Computed values

HSE06 run on Sn2Te3 (R-3m), -1.5% biaxial strain parallel to (0001) finished: computed band gap = 0.00 eV
PBEsol+SOC run on Co7Ni2 (P-31m) finished: computed band gap = 0.00 eV
rev-vdW-DF2 run on Ti3PtS8 (R-3m), at a pressure of 1.5 GPa (remark: doubtful: the gap is so narrow that the bands may be crossed or inverted) finished: computed band gap = 0.05 eV
PBEsol+SOC run on EuFCl (P4/nmm), uniaxially strained by +2% along [001], zero transverse strain finished: computed band gap = 0.25 eV
HSEsol run on BaCr2O5 (Pmmn) finished: computed band gap = 2.69 eV
OFR2 run on CH4N2O (Pnma) finished: computed band gap = 5.25 eV
rev-vdW-DF2 run on Cu2B2SSe3 (P1), C2 order with 50% unlike pairs finished: computed band gap = 1.40 eV
evGW0@r²SCAN run on Ca2Ga2O5 (Ima2), +1% biaxial strain parallel to (001) finished: computed band gap = 4.28 eV
HSE06 run on ordered Ba0.5Ca0.5Te (P4/mmm), fixed BaSrTe2 cell finished: computed band gap = 2.45 eV
r²SCANh run on Li2Al2SiS6 (Cc) finished: computed band gap = 4.09 eV
GGA-PBEsol run on Hf5MoRu4 (P4/mmm) finished: computed band gap = 0.00 eV
MS2 run on In6P4AsSb (P3m1), -3% biaxial strain parallel to (0001) finished: computed band gap = 0.00 eV
HSE06 run on ordered TiSe0.75Te1.25 (Cm), fixed Mo4Se3Te5 cell finished: computed band gap = 0.00 eV
GW (G₀W₀@r²SCAN) run on Mn3WO6 (R-3), -1.5% uniaxial strain along [11-20], other dimensions held (remark: not the ground state) finished: computed band gap = 2.00 eV
HSE12 run on Cs2NiRhS4 (P2/c), uniaxial [010] strain of -1% (remark: doubtful) finished: computed band gap = 0.29 eV
r²SCAN run on Mo3VO8 (Pmm2) (remark: doubtful) finished: computed band gap = 0.00 eV